Simulation summary

hexagonal Pt4GeHf (space group P-6m2, No. 187)
functional: PET-MAD-S 1.6 (machine-learned potential)
G_VRH: 29.71 GPa
E_VRH: 84.46 GPa
stiffness matrix element C11: 247.4 GPa
stiffness matrix element C12: 199.5 GPa
stiffness matrix element C13: 114.0 GPa
stiffness matrix element C33: 272.6 GPa

Hf2SnO6 (space group P-3m1)
functional: DFT (r2SCAN)
conduction-band effective mass: 0.63 m0

rhombohedral CsPd2O3 (space group R-3m, No. 166)
functional: MACE-MPA-0 (machine-learned potential)
lowest zone-center optical phonon frequency (negative if imaginary): 52.19 cm^-1

orthorhombic AlBN2 (space group Amm2, No. 38)
functional: GLLB-SC
conduction-band effective mass: 0.48 m0

hexagonal close-packed Os, -1% [11-20] uniaxial strain
functional: DFT (PBE)
computed bandgap: 0.00 eV
measured: unstrained Os (P63/mmc): band gap = 0 eV (a metal, no gap)

orthorhombic Na4AgCl5 (space group Immm, No. 71)
functional: DFT (PBE)
computed minimum direct band gap: 3.033 eV

cubic Ca3PBi (space group Pm-3m, No. 221)
functional: DFT (PBEsol)
D_calc: 3.881 g/cc
mean nearest-neighbour distance: 2.903 Å
length of lattice vector a: 5.362 Å
mean distance between the phosphorus site and the 6 closest atoms: 2.681 Å

monoclinic Al4P2AsSb (space group Cm, No. 8)
functional: SCAN
directional harmonic mean hole mass ⟨1/m_h*⟩⁻¹: 0.266 m0